{"formula": "Co4HfZrSi4", "sg": "P4/mmm, tetragonal", "xc": "r2SCAN meta-GGA", "density of states within about 0.4 eV of the Fermi level [states/eV per atom]": 0.490}
{"formula": "CrWN2", "sg": "Pmm2, orthorhombic", "xc": "DFT (PBEsol)", "density of states within about 0.4 eV of the Fermi level [states/eV per atom]": 0.628}
{"formula": "NiFe", "sg": "P4mm, tetragonal", "measured": "Fe0.5Ni0.5 (alloy, Fm-3m): ordered moment 2.54 μB (single crystal, for Fe, 300 K, disordered, neutron scattering)", "xc": "DFT (PBEsol)", "density of states within about 0.4 eV of the Fermi level [states/eV per atom]": 0.914, "spin polarisation near the Fermi level [%]": -37.44, "largest spin moment on one atom [μB]": 2.662}
{"formula": "ordered Ba0.5Sr0.5Bi3", "sg": "P4/mmm, tetragonal", "case": "Lu_Ba, 1 in 4", "xc": "DFT (PBE)", "density of states within about 0.4 eV of the Fermi level [states/eV per atom]": 0.536}